Computed values

* amorphous InGaZnO₄ quenched at 270 K/ps, O atom (bonded to 1 In and 2 Ga; 2.26 Å from the defect) at an O vacancy (charge +2; the missing O was bonded to 3 In and 1 Ga; nearest metals In at 2.2 Å, In at 2.3 Å, Ga at 2.3 Å, In at 2.7 Å and In at 3.4 Å): HSE06 on r2SCAN geometries (remark: such values missed their lab check; a learned potential made the glass; the structure isn't a minimum in HSE06) ¹⁷O quadrupole coupling C_Q (eQV_zz/h) 5.98 MHz